compound  symmetry  case  theory  remark  result  experimental value
t-zirconium dioxide  -  interstitial Mg  HSE06  further charges may be stable  zero-phonon transition energy for hole capture by the q = +1 defect 5.22 eV; Franck–Condon relaxation energy on hole trapping by the +1 charge state 0.98 eV; ⟨ħω⟩ (h⁺ capture, initial q = +1) 69 meV; lower limit of the Huang-Rhys parameter for hole capture at q = +1 14.3; crossing-point barrier for nonradiative multiphonon hole capture by the center in charge state +1 4.58 eV; peak photon energy emitted if hole capture by the +1 charge state is radiative 4.24 eV  -
chalcopyrite zinc tin nitride  -  Sn-site Al  HSE06  -  (−1/0) thermodynamic transition level above the valence band edge 0.05 eV; (−1/0) thermodynamic transition level below the conduction band edge 1.12 eV  -
low quartz (silica)  -  defect pair of Si-site Mg and Si-site Ga  PBE0  -  (−1/0) thermodynamic transition level above the valence band edge 3.02 eV; (−2/−1) thermodynamic transition level above the valence band edge 3.85 eV  -
smithsonite (zinc carbonate)  #167  O interstitial  DD-RSH-CAM  -  (+1/+2) thermodynamic transition level above the valence band edge 1.26 eV; (+1/+2) thermodynamic transition level below the conduction band edge 6.94 eV; (0/+1) thermodynamic transition level above the valence band edge 1.61 eV; (0/+1) thermodynamic transition level below the conduction band edge 6.59 eV; (−1/0) thermodynamic transition level above the valence band edge 4.38 eV; (−1/0) thermodynamic transition level below the conduction band edge 3.82 eV  -
chalcopyrite cadmium silicon arsenide  #122  -  r2SCAN  -  energy above the convex hull 0.0 meV atom⁻¹; E_coh 3.07 eV atom⁻¹; volumetric mass density 5.03 g/cm3  density 5.117 g/cm³ (chalcopyrite, X-ray)
calcium acid pyrophosphate(112) slab  #15  terminated by H over O, O, O and H, from the bulk band edges  r2SCAN  -  ionization potential 8.1 eV  -
Si  Fd-3m  Sn migration by the vacancy mechanism, diamond-cubic, on Si's site, paired with a vacancy of Si, charge -1, unpaired electrons: 1  HSE06  -  migration barrier for 3D diffusion 1.53 eV  -
HgZn2Se3  #9  Se antisite on the Zn site, 4a site at x = 0.0, y = 0.42, z = 0.0, growth conditions giving the lowest defect formation energy  r²SCAN+rVV10 with HSE06 band edges  -  formation energy at the VBM for charge state +2 1.00 eV; formation energy at the VBM for charge state +1 1.18 eV; formation energy at the VBM for charge state 0 1.72 eV; formation energy at the VBM for charge state -1 3.20 eV; formation energy at the VBM for charge state -2 4.36 eV  -
Ba4Cr2US9(11-20) slab  #150  terminated by 3 Ba over Ba2S5 and, on the other side, terminated by 2 Ba over 2 Ba and 2 S  r²SCAN+rVV10  -  avg. surface energy γs 0.62 J/m^2; energy of occupied surface states above the valence band maximum 0.20 eV; mean direction-averaged surface stress (tensile positive) 0.4 N/m  -
KTlO2  #166  K antisite on the Tl site  HSE06  further charges may be stable  (−2/−1) thermodynamic transition level above the valence band edge 1.04 eV; (−2/−1) thermodynamic transition level below the conduction band edge 1.04 eV  -
SrZnAs0.733Sb0.267F  #129  random-alloy phase  r2SCAN  -  formation enthalpy -2.1 eV atom⁻¹  -
BiCuW2O8  P-1  Mg on Cu's site  r²SCAN with HSE06 band edges  further charges may be stable  emission linewidth at 300 K for hole capture by the 0 charge state 0.55 eV  -
hexagonal manganese antimonide(10-10) slab  -  terminated by Sb over 2 Mn  r2SCAN  -  local magnetic moment of the topmost Mn atoms 3.99 Bohr magnetons  -
Cu2CdGeSe3S  Cm  (010) surface, ending in CuSe over CuSe  r2SCAN  -  WF 5.6 eV  -
barium orthoborate(01-12) slab  #167  terminated by O over Ba, from the bulk band edges  HSE06  -  ionization potential 5.6 eV  -
K4Ru2OCl10  I4/mmm  K vacancy, site 4c at 0 0.5 0  r²SCAN+rVV10 with HSE06 band edges  -  unpaired-spin count for q = 0 1; unpaired-spin count for q = -1 0.00  -
CuAu-I ordered InGaAs2  P-4m2  interstitial H, an ordered alloy  HSE06  shallow levels aren't counted  charge state stable across the entire band gap 1 e  -
LiCa7Ge3H3  Pnma  interstitial Ca  DD-RSH-CAM  further charges may be stable  (+1/+2) thermodynamic transition level above the valence band edge 1.19 eV; (+1/+2) thermodynamic transition level below the conduction band edge 0.05 eV; (0/+1) thermodynamic transition level above the valence band edge 1.23 eV; (0/+1) thermodynamic transition level below the conduction band edge 0.01 eV  -
Mg3Pd4Ga(101) slab  #139  terminated by half a layer of Pd over Mg, Pd and Mg  r2SCAN  -  WF 4.0 eV  -
zinc diarsenide  #96  Zn vacancy, under the most favorable growth conditions for the defect  r²SCAN with HSE06 band edges  further charges may be stable  formation energy at the VBM for charge state 0 2.46 eV; formation energy at the VBM for charge state -1 2.68 eV; formation energy at the VBM for charge state -2 3.17 eV  -
μ-Nb7Ni6  -  Nb/Ni site exchange, charge: 0  r2SCAN  -  E_f (close antisite pair) 0.46 eV  -
Mg2CdZnSe4  #121  Mg-site Co, under the most favorable growth conditions for the defect  r²SCAN+rVV10 with HSE06 band edges  -  defect formation energy at mid-gap 0.14 eV  -
Al2O3  -  Ru migration by the interstitial mechanism, corundum, charge +2  RPA+ on HSE06's orbitals  At the highest saddle the closed shell isn't the lowest electronic state; this method missed its lab check  diffusion barrier along [0 0 1] 4.73 eV  -
MgCdGe2As4  #82  As vacancy, under the most favorable growth conditions for the defect  r²SCAN+rVV10 with HSE06 band edges  -  formation energy at the VBM for charge state +3 2.46 eV; formation energy at the VBM for charge state +2 2.26 eV; formation energy at the VBM for charge state +1 1.88 eV; formation energy at the VBM for charge state 0 2.14 eV; formation energy at the VBM for charge state -1 2.53 eV; formation energy at the VBM for charge state -2 3.94 eV  -
stannite CuZn2InS4(110) slab  -  terminated by CuInS2 over S, from the bulk band edges  HSE06  -  ionization potential 6.0 eV  -
Ni(O2)2F2(100) slab  #29  terminated by O over O and O, from the bulk band edges  HSE06  -  ionization potential 7.3 eV  -
MgVN2(111) slab  #13  terminated by MgVN2 over MgVN2  r2SCAN  -  outward displacement of the outermost N atoms relative to the slab centre 0.02 angstrom; outward displacement of the outermost Mg atoms relative to the slab centre 0.03 angstrom  -
Cu4TiS4(102) slab  #121  terminated by Cu4TiS4 over Cu4TiS4, from the bulk band edges  r2SCAN  -  ionization potential 5.2 eV  -
HfNbO4(110) slab  #109  terminated by 2 O over HfNb  r2SCAN  -  outward displacement of the outermost O atoms relative to the slab centre 0.06 angstrom  -
ZnBeTe2  #31  Zn vacancy  r²SCAN+rVV10 with HSE06 band edges  further charges may be stable  (−2/−1) thermodynamic transition level above the valence band edge 0.59 eV; (−2/−1) thermodynamic transition level below the conduction band edge 2.03 eV  -
1T-titanium disulfide  -  S-site N, under the most favorable growth conditions for the defect  r²SCAN+rVV10 with HSE06 band edges  -  defect formation energy at mid-gap 1.10 eV  -
Tl3Fe2Cl9  #164  -  r²SCAN+U+rVV10  -  closest Fe–Cl contact distance 2.28 angstrom; closest Tl–Cl contact distance 3.40 angstrom  -